DFT results

formula; system; method; remark; quadrupole coupling C_Q of ¹⁷O [MHz]
reduced-density amorphous InGaZnO4 (ρ = 5.53 g cm⁻³); O atom (bonded to 3 Ga and 1 Zn at 1.92 to 2.14 Å), sample 7, generated by quenching, no defect introduced; HSE06 on r²SCAN geometries; "such values missed their lab check; a learned potential made the glass"; 4.45